First-principles data

## Co3Ni13 in Amm2, No. 38
r²SCAN+rVV10 results
second-highest principal plasma energy divided by the highest: 0.95
solar absorptance of a flat surface: 27 %
quasi-static Q_LSPR (−ε1/ε2) at 800 nm: 0.45
reflectivity R(λ = 800 nm): 71 %
absolute reflectance anisotropy between polarizations at 800 nm: 2 points

## BiSb2Te3 in P-3m1, No. 164
r²SCAN+rVV10 results
remark: only rough, in a semimetal
second-highest principal plasma energy divided by the highest: 1

## BiNiO3 in P21/c, No. 14
r2SCAN meta-GGA results
remark: only rough, in a semimetal
second-highest principal plasma energy divided by the highest: 0.96

## As5Fe12 in R32, No. 155
r²SCAN+rVV10 results
second-highest principal plasma energy divided by the highest: 0.64
solar absorptance of a flat surface: 41 %
visible light transmittance of a film 10 nm thick: 24 %
quasi-static Q_LSPR (−ε1/ε2) at 633 nm: 0.09
reflectivity R(λ = 633 nm): 56 %
absolute reflectance anisotropy between polarizations at 633 nm: 2 points